| Compound | Symmetry | Theory | Atomic volume [Å³ per atom] |
|---|---|---|---|
| MoNi2Al3 | P4/mmm | OFR2 | 13 |